DFT results

Crystal	Case	Functional	Remark	Result
Pca2₁ ZrO2 with 6.25% Gd on cation sites, compensated by vacancies on 1.56% of O sites	(001) film, -2% biaxial strain, one Zr30Gd2O63 SQS	HSE06 on r2SCAN+rVV10 geometries	not checked against measurements; 4f levels left out	calculated VBM–CBM gap (counting any defect levels) 5.1 eV
Hf0.5Zr0.5O2 in the monoclinic P21/c phase with cation-site fractions of 3.12% La and 3.12% Sc and a compensating O-site vacancy fraction of 1.56%	no applied stress, one SQS realization with cell contents Hf15Zr15LaScO63	HSE06 on r2SCAN+rVV10 geometries	not checked against measurements	calculated VBM–CBM gap (counting any defect levels) 5.0 eV
3-layer stack of GaS in AbbA CaaC AccA stacking	stacking order: bottom → top, anions: uppercase	HSE06 on r2SCAN+rVV10 geometries	not checked against measurements	calculated VBM–CBM gap 2.6 eV
perovskite SrTiO3	(001) film at +1% biaxial strain, space group Ima2	DD-PBE0 on r2SCAN+rVV10 geometries	not checked against measurements	calculated VBM–CBM gap 3.6 eV
noncentrosymmetric orthorhombic Pca2₁ polymorph of HfO2	(001) growth plane, -3% biaxial strain	DFT-LDA	not checked against measurements	calculated VBM–CBM gap 4.2 eV
HfO2:Ti (Pca2₁, Ti on 6.25% of cation sites)	(111) epitaxial film, -3% biaxial strain, alloy modeled by one Hf30Ti2O64 SQS, polarization reversal of 32 formula units along the lowest path found without constraints	HSE06 on r2SCAN+rVV10 geometries	-	calculated VBM–CBM gap (at the transition state) 4.8 eV
monoclinic (P21/c) HfO2 with Zr on 50% of the cation sites, with the dopants filling adjacent cation planes in turn, normal to the polar phase's c axis	stress-free, Hf16Zr16O64 cell	HSE06 on r2SCAN+rVV10 geometries	-	calculated VBM–CBM gap (counting any defect levels) 5.4 eV
AlN (wurtzite), Ca content 16.7% and Si content 16.7% of cation sites	no applied stress, one SQS realization with cell contents Al32Ca8Si8N48	HSE06 on r2SCAN+rVV10 geometries	this method missed its lab check	calculated VBM–CBM gap (counting any defect levels) 3.7 eV